{"compound": "a-TiO₂ slab with 4.1 surface OH per nm²", "system": "reaction O-H* + TiCl4 → O-TiCl3* + HCl at a full inhibitor layer of (dimethylamino)trimethylsilane (bound by SiMe3(NMe2) + H* → SiC3H9* + C2H7N; 3.4 per nm²), less one molecule per cell,, 10 Pa gas pressure, 1.46 nm² cell", "method": "transition-state theory on r2SCAN+rVV10", "remark": "not checked against measurements; one patch of a glass that a learned potential made; with estimated vibrations", "log10 of the net rate per site in s⁻¹ at 150 °C, ignoring competing reactions": 3.1, "log10 of the net rate per site in s⁻¹ at 250 °C, ignoring competing reactions": 2.4, "log10 of the net rate per site in s⁻¹ at 350 °C, ignoring competing reactions": 1.8}
{"compound": "clean (110) facet of Mo", "system": "reaction WCl5 → WCl4* + Cl*, 10 Pa gas pressure, 1.12 nm² cell", "method": "transition-state theory on rev-vdW-DF2//r2SCAN+rVV10", "remark": "this method missed its lab check on sticking probabilities; a lower path may exist; a structure isn't fully relaxed; with estimated vibrations", "log10 of the net rate per site in s⁻¹ at 150 °C, ignoring competing reactions": 4.1, "log10 of the net rate per site in s⁻¹ at 250 °C, ignoring competing reactions": 4.1, "log10 of the net rate per site in s⁻¹ at 350 °C, ignoring competing reactions": 4.0, "log10 of the net rate per site in s⁻¹ at 450 °C, ignoring competing reactions": 4.0}